DFT results

A Si atom occupying a Sb lattice site (SiSb) in PoSbI (space group C2/m, monoclinic) (sublattice concentration 1/12) was studied in DFT-LDA, where its substitution energy equals 1.1 eV.
Within r2SCAN+D3(BJ)-ATM, a Br atom occupying a F lattice site (BrF) (site 3 of 6) in a sheet of AgNb2F12 (sublattice concentration 1/24) is found to have a substitution energy of 1.4 eV.
A Cd atom occupying an Al lattice site (CdAl) in AlAuS2 (space group Ibam, orthorhombic) (sublattice concentration 1/8) was studied in rev-vdW-DF2, where its substitution energy equals 2.2 eV.
Within DFT (PBEsol), a K atom occupying a Sr lattice site (KSr) in SnLa2SrO6 (space group R-3, rhombohedral) (sublattice concentration 1/4) is found to have a substitution energy of 4.6 eV.
Within r2SCAN meta-GGA, Ge substituting for Cr in Tl2Cr2PbO8 (space group R-3m) (1 in 4) is found to have a substitution energy of 4.5 eV.
Within MS-PBEl, Hf substituting for Y (8-fold site) in Y3SbO7 (space group Cmcm) (1 in 12) (remark: doubtful: it includes the strain energy of another functional's geometry) is found to have a substitution energy of 2.3 eV.
A La atom occupying an Y lattice site (LaY) (next to 10 Ga and 3 Ni) in Ga4NiRuY2 (space group Amm2, orthorhombic) (sublattice concentration 1/8) was studied in PET-OMAD-S (machine-learned potential), where its substitution energy equals 0.5 eV.
P substituting for Se in MgAl2Se4 (space group P-42m) (1 in 16) was studied in r2SCAN+D4 (remark: doubtful: it includes the strain energy of another functional's geometry), where its substitution energy equals 2.1 eV.